Calculated properties

DFT (r2SCAN) predicts that tetragonal C<sub>4</sub>NTi<sub>4</sub>V (I4/m) has a volume per atom of 9.8 Å³ per atom.